Simulation summary

When a Zn atom (neighbours O at 1.90, 1.92, 1.99 and 2.08 Å; nearest metal Ga at 2.72 Å; 4.28 Å from the defect) at an O vacancy (charge +1; the missing O was bonded to 2 Ga and 2 Zn; nearest metals Ga at 1.8 Å, Zn at 1.9 Å, Ga at 2.4 Å, Zn at 2.4 Å and Ga at 3.5 Å) in amorphous indium gallium zinc oxide with an atomic ratio of In:Ga:Zn = 1:3:6 is calculated with LAK on r²SCAN geometries (remark: not checked against measurements; a learned potential made the glass; the isotropic part lacks core polarization; this form is never the stable one in HSE06), the isotropic ⁶⁷Zn hyperfine coupling is 6.1 MHz, the principal ⁶⁷Zn hyperfine value (smallest in size) is 5.4 MHz, the principal ⁶⁷Zn hyperfine value (middle in size) is 5.7 MHz and the principal ⁶⁷Zn hyperfine value (largest in size) is 7.3 MHz.
We ran HSE06 on r²SCAN geometries on a Zn atom (neighbours O at 1.90, 1.90, 1.97 and 2.12 Å; nearest metal Zn at 2.78 Å; 4.67 Å from the defect) at an O vacancy (charge +1; the missing O was bonded to 2 Ga and 1 Zn; nearest metals Ga at 2.3 Å, Zn at 2.7 Å, Ga at 3.2 Å, Ga at 3.3 Å and Zn at 3.5 Å) in amorphous InGaZnO4 (remark: not checked against measurements; a learned potential made the glass; the isotropic part lacks core polarization; this form is never the stable one in HSE06) and found that its isotropic ⁶⁷Zn hyperfine coupling is -11.8 MHz, its principal ⁶⁷Zn hyperfine value (smallest in size) is -10.9 MHz, its principal ⁶⁷Zn hyperfine value (middle in size) is -11.2 MHz and its principal ⁶⁷Zn hyperfine value (largest in size) is -13.2 MHz.
When a Zn atom (neighbours O at 1.97, 1.99, 2.02, 2.13 and 2.25 Å; nearest metal Zn at 2.94 Å; 4.89 Å from the defect) at interstitial H (charge 0; as H on metal; nearest metals Zn at 1.7 Å, Zn at 1.8 Å, Zn at 3.0 Å, Zn at 3.1 Å and Zn at 3.3 Å) in amorphous GaZnO_x (Ga/Zn = 1/5) is calculated with r2SCAN (remark: a learned potential made the glass; the isotropic part lacks core polarization; this form is never the stable one in HSE06), the isotropic ⁶⁷Zn hyperfine coupling is -7.1 MHz, the principal ⁶⁷Zn hyperfine value (smallest in size) is -4.3 MHz, the principal ⁶⁷Zn hyperfine value (middle in size) is -8.1 MHz and the principal ⁶⁷Zn hyperfine value (largest in size) is -8.9 MHz.
When a Zn atom (neighbours O at 1.90, 1.93, 2.05 and 2.24 Å; nearest metal Ga at 3.17 Å; 2.8 Å from the defect) at interstitial H (charge 0; as H on metal; nearest metals Zn at 1.9 Å, Zn at 1.9 Å, Zn at 2.8 Å, Ga at 2.9 Å and Ga at 3.4 Å) in amorphous Ga-Zn oxide (Ga:Zn = 1:2) is calculated with r2SCAN (remark: a learned potential made the glass; the structure isn't a minimum in HSE06; the isotropic part lacks core polarization; this form is never the stable one in HSE06), the isotropic ⁶⁷Zn hyperfine coupling is -4.5 MHz, the principal ⁶⁷Zn hyperfine value (smallest in size) is -4.4 MHz, the principal ⁶⁷Zn hyperfine value (middle in size) is -4.5 MHz and the principal ⁶⁷Zn hyperfine value (largest in size) is -4.7 MHz.
We ran HSE06 on r²SCAN geometries on a Zn atom (neighbours O at 1.92, 1.94 and 1.98 Å; H at 1.68 Å; nearest metal Zn at 2.80 Å; 1.68 Å from the defect) at an O vacancy holding two H (charge +1; as two H on metals; the missing O was bonded to 1 In and 3 Zn; nearest metals Zn at 1.9 Å, Zn at 2.1 Å, Zn at 2.2 Å, In at 2.4 Å and Zn at 3.0 Å) in amorphous InZnO_x (In/Zn = 1/3) (remark: a learned potential made the glass; the structure isn't a minimum in HSE06; the isotropic part lacks core polarization; this form is never the stable one in HSE06) and found that its isotropic ⁶⁷Zn hyperfine coupling is -7.6 MHz, its principal ⁶⁷Zn hyperfine value (smallest in size) is 11.4 MHz, its principal ⁶⁷Zn hyperfine value (middle in size) is -16.5 MHz and its principal ⁶⁷Zn hyperfine value (largest in size) is -17.6 MHz.
When a Zn atom (neighbours O at 1.89, 1.92, 2.02 and 2.16 Å; nearest metal Zn at 2.66 Å; 2.46 Å from the defect) at an O vacancy (charge +1; the missing O was bonded to 1 In and 2 Zn; nearest metals In at 1.4 Å, Zn at 2.5 Å, Zn at 2.8 Å, In at 3.0 Å and Zn at 3.2 Å) in amorphous indium gallium zinc oxide with an atomic ratio of In:Ga:Zn = 2:1:3 is calculated with r2SCAN (remark: not checked against measurements; a learned potential made the glass; the isotropic part lacks core polarization; this form is never the stable one in HSE06), the isotropic ⁶⁷Zn hyperfine coupling is -8.4 MHz, the principal ⁶⁷Zn hyperfine value (smallest in size) is -6.8 MHz, the principal ⁶⁷Zn hyperfine value (middle in size) is -8.2 MHz and the principal ⁶⁷Zn hyperfine value (largest in size) is -10.1 MHz.
We ran HSE06 on r²SCAN geometries on a Zn atom (neighbours O at 1.91, 1.91 and 2.05 Å; nearest metal Zn at 2.87 Å; 1.92 Å from the defect) with the most spin in its sphere at an O vacancy (charge +1; the missing O was bonded to 1 In and 2 Zn; nearest metals Zn at 1.9 Å, Zn at 1.9 Å, In at 2.3 Å, Zn at 2.8 Å and Zn at 3.1 Å) in amorphous indium gallium zinc oxide with an atomic ratio of In:Ga:Zn = 5:1:6 (remark: not checked against measurements; a learned potential made the glass; it may ionize in a larger cell; the isotropic part lacks core polarization; this form is never the stable one in HSE06) and found that its isotropic ⁶⁷Zn hyperfine coupling is 165 MHz, its principal ⁶⁷Zn hyperfine value (smallest in size) is 155 MHz, its principal ⁶⁷Zn hyperfine value (middle in size) is 159 MHz and its principal ⁶⁷Zn hyperfine value (largest in size) is 181 MHz.
When a Zn atom (neighbours O at 1.90, 1.97 and 1.99 Å; nearest metal Ga at 2.90 Å; 1.87 Å from the defect) with the most spin in its sphere at an O vacancy (charge +1; the missing O was bonded to 1 Ga and 3 Zn; nearest metals Zn at 1.9 Å, Zn at 1.9 Å, Ga at 2.0 Å, Zn at 2.1 Å and Zn at 3.7 Å) in amorphous GaZnO_x (Ga/Zn = 1/1) is calculated with LAK on r²SCAN geometries (remark: not checked against measurements; a learned potential made the glass; the isotropic part lacks core polarization; this form is never the stable one in HSE06), the isotropic ⁶⁷Zn hyperfine coupling is 128 MHz, the principal ⁶⁷Zn hyperfine value (smallest in size) is 119 MHz, the principal ⁶⁷Zn hyperfine value (middle in size) is 121 MHz and the principal ⁶⁷Zn hyperfine value (largest in size) is 143 MHz.
We ran r2SCAN on a Zn atom (neighbours O at 1.94, 1.95 and 1.99 Å; nearest metal Ga at 2.94 Å; 1.75 Å from the defect) with the most spin in its sphere at an O vacancy (charge +1; the missing O was bonded to 1 In and 2 Zn; nearest metals Zn at 1.7 Å, Zn at 2.2 Å, In at 2.2 Å, Zn at 2.8 Å and In at 3.2 Å) in amorphous indium gallium zinc oxide with an atomic ratio of In:Ga:Zn = 1:1:2 (remark: not checked against measurements; a learned potential made the glass; it may ionize in a larger cell; the isotropic part lacks core polarization; this form is never the stable one in HSE06) and found that its isotropic ⁶⁷Zn hyperfine coupling is 286 MHz, its principal ⁶⁷Zn hyperfine value (smallest in size) is 277 MHz, its principal ⁶⁷Zn hyperfine value (middle in size) is 279 MHz and its principal ⁶⁷Zn hyperfine value (largest in size) is 301 MHz.
When a Zn atom (neighbours O at 1.91, 1.96, 2.02 and 2.18 Å; H at 1.74 Å; nearest metal Zn at 2.65 Å; 1.74 Å from the defect) at interstitial H (charge 0; as H on metal; nearest metals Zn at 1.7 Å, Zn at 2.2 Å, Zn at 2.6 Å, In at 2.6 Å and Zn at 2.6 Å) in amorphous InZnO_x (In/Zn = 1/5) is calculated with LAK on r²SCAN geometries (remark: a learned potential made the glass; the isotropic part lacks core polarization; this form is never the stable one in HSE06), the isotropic ⁶⁷Zn hyperfine coupling is 1.3 MHz, the principal ⁶⁷Zn hyperfine value (smallest in size) is -5.3 MHz, the principal ⁶⁷Zn hyperfine value (middle in size) is -10.2 MHz and the principal ⁶⁷Zn hyperfine value (largest in size) is 19.4 MHz.
When a Zn atom (neighbours O at 1.88, 1.91 and 1.93 Å; nearest metal Zn at 2.87 Å; 2.27 Å from the defect) at an O vacancy (charge +1; the missing O was bonded to 4 Zn; nearest metals Zn at 1.9 Å, Zn at 2.1 Å, Zn at 2.3 Å, Zn at 3.1 Å and In at 3.5 Å) in amorphous indium gallium zinc oxide with an atomic ratio of In:Ga:Zn = 1:1:4 is calculated with HSE06 on r²SCAN geometries (remark: not checked against measurements; a learned potential made the glass; the isotropic part lacks core polarization; this form is never the stable one in HSE06), the isotropic ⁶⁷Zn hyperfine coupling is 12.8 MHz, the principal ⁶⁷Zn hyperfine value (smallest in size) is 8.2 MHz, the principal ⁶⁷Zn hyperfine value (middle in size) is 11.8 MHz and the principal ⁶⁷Zn hyperfine value (largest in size) is 18.5 MHz.